DFT results

a-SiO2 in the dried state (surface concentration of free OH: 1.4/nm²) with Si sites that are strained and exposed, reaction O-H* + Ge2H6 → O-GeH2(GeH3)* + H2, surface cell area 1.45 nm² | rev-vdW-DF2//r²SCAN+rVV10 (remark: r2SCAN+rVV10 missed its lab check on barriers; one patch of a glass that a learned potential made; the slab has a lower form) | activation barrier relative to the adsorbed state 1.88 eV | apparent activation energy relative to the separated reactants 1.41 eV
Si(111):H (1 H per top Si), etch step (*Si)SiI3 + H2O(g) → *SiH + SiI3(OH)(g) (H2O breaking the last Si-Si back bond), cell area 1.15 nm² | HSE06-D3(BJ)//r²SCAN+rVV10 with a ωB97M-V cluster correction (remark: r2SCAN+rVV10 missed its lab check on barriers; a lower path may exist) | Ea (from the adsorbed state) 2.04 eV | ETS (relative to separated reactants) 1.85 eV | backward activation energy Ea,b (adsorbed products as reference) 2.67 eV | ΔE_overall (maximum of later-state minus earlier-state energy, incl. desorption) 2.04 eV